Computed values

When the O atom (of those within 4 Å) whose 1s level changes most at an O vacancy holding one H (charge -1; with two electrons trapped on metals) in amorphous In-Ga-Zn oxide (In:Ga:Zn = 1:1:4) is calculated with HSE06 on r²SCAN geometries (remark: such values missed their lab check; a learned potential made the glass; most sites may ionize in a larger cell; some sites include a lasting rearrangement of the glass; most sites are probably less stable than at charge +1), the size of the quadrupole coupling C_Q of ¹⁷O (mean over 12 sites) is 3.13 MHz, the size of the quadrupole coupling C_Q of ¹⁷O (lowest of 12 sites) is 1.09 MHz, the size of the quadrupole coupling C_Q of ¹⁷O (highest of 12 sites) is 5.32 MHz and the scatter (1σ) of the size of the quadrupole coupling C_Q of ¹⁷O (over 12 sites) is 1.16 MHz.
When a nitrogen self-interstitial (N<sub>i</sub>) in wurtzite AlN (charge +2, spin 1/2, about C1 symmetry, nucleus: N with 4 Al at 1.82 to 1.91 Å, 3.64 Å from the atom with the most spin) is calculated with PBEsol on HSE06 geometries, the isotropic ¹⁴N hyperfine coupling a is 5.31 MHz, the axial ¹⁴N hyperfine coupling b (A∥ = a + 2b) is 1.83 MHz, the quadrupole coupling eQVzz/h of ¹⁴N is -0.40 MHz and the net spin on the atom (in its Voronoi cell) is 0.034 electrons.